Computed values

r2SCAN with spin-orbit coupling gives AuInSnTe4 [I-4, no. 82] a r2SCAN-calculated Rashba SOC parameter α of the VB edge of 1.83 eV Å and a valence-band-edge valley splitting calculated with r²SCAN of 0.000 meV.
r2SCAN+rVV10 gives YZrBi [I4/mmm] (remark: the magnetic order is undecided) a maximum on-site magnetic moment of 0.13 μ_B and an absolute DOS spin polarization at EF of 26 %.
r2SCAN+rVV10 with independent particles and HSE06's gap, where absorption reaches 1 per μm gives ZnP2S3 [P-1, no. 2] (remark: by direct transitions alone, 0.05 eV above the indirect gap) a threshold energy hν for an absorption coefficient of 1 per micron of 1.59 eV.
r2SCAN meta-GGA predicts that rock-salt BaTe has a magnetization M of 0.00 μB per atom.